RPBE//r2SCAN+rVV10 run on α-quartz SiO2(0001) with 9.7 geminal silanols per nm², etch step (*O)2SiF2 + HCl(g) + H2O(g) → (*O)SiClF2 + *OH + H2O(g) (HCl breaking the Si-O back bond, with H2O as the proton's relay), 1.44 nm² cell (remark: r2SCAN+rVV10 missed its lab check on barriers; a higher saddle may lie on the way; the saddle covers only a later part of the step) finished: transition-state energy (relative to the separated reactants) = 1.78 eV
rev-vdW-DF2//r2SCAN+rVV10 run on pristine Ru(0001), reaction HfCl4 → HfCl3* + Cl* at a full inhibitor layer of thiophene (bound by thiophene → C4H4S*; 2.5 per nm²), 1.57 nm² supercell (remark: not checked against measurements; an unconfirmed saddle) finished: transition-state energy (relative to the separated reactants) = -0.68 eV, activation barrier (from the adsorbed state) = 0.15 eV, shift of the transition-state energy by the inhibitor (inhibited less uninhibited surface, each at its best site) = 1.65 eV
rev-vdW-DF2//r2SCAN+rVV10 run on amorphous Al₂O₃ surface with an OH density of 7.2 nm⁻², reaction O-H* + SiCl4 → O-SiCl3* + HCl, 1.11 nm² supercell (remark: r2SCAN+rVV10 missed its lab check on barriers; a higher saddle may lie on the way; one patch of a glass that a learned potential made; other bonds change too; the slab has a lower form) finished: transition-state energy (relative to the separated reactants) = -0.52 eV
rev-vdW-DF2//r2SCAN+rVV10 run on bare W(110), reaction CoCp(CO)2 → C7H4CoO2* + H* (by C-H scission; CoCp(CO)2 = dicarbonyl(cyclopentadienyl)cobalt), 1.13 nm² cell (remark: r2SCAN+rVV10 missed its lab check on barriers) finished: transition-state energy (relative to the separated reactants) = -3.60 eV
HSE06-D3(BJ)//r2SCAN+rVV10 run on a-Si₃N₄ with an areal density of 4.3 per nm² for NH₂ and 4.3 per nm² for NH, reaction Mo(CO)6 → Mo(CO)5* + CO at a full inhibitor layer of butanoic acid (bound by nPrCOOH + NH2* → C4H7O2* + NH3; 4.3 per nm²), 1.16 nm² supercell (remark: not checked against measurements; its edge-sharing tetrahedra may be unusually reactive; one patch of a glass that a learned potential made; the slab has a lower form) finished: transition-state energy (relative to the separated reactants) = 2.00 eV, activation barrier (from the adsorbed state) = 2.52 eV, shift of the transition-state energy by the inhibitor (inhibited less uninhibited surface, each at its best site) = 1.51 eV, reaction energy (from the separated reactants to the adsorbed products) = 1.95 eV, reaction energy (from the separated reactants to the separated products) = 1.62 eV
HSE06-D3(BJ)//r2SCAN+rVV10 run on amorphous HfO₂ surface with an OH density of 6.7 nm⁻², reaction O-H* + Hf(NMe2)4 → O-Hf(NMe2)3* + HNMe2 (Hf(NMe2)4 = tetrakis(dimethylamido)hafnium), 1.19 nm² supercell (remark: r2SCAN+rVV10 missed its lab check on barriers; a lower path may exist; one patch of a glass that a learned potential made) finished: transition-state energy (relative to the separated reactants) = -2.05 eV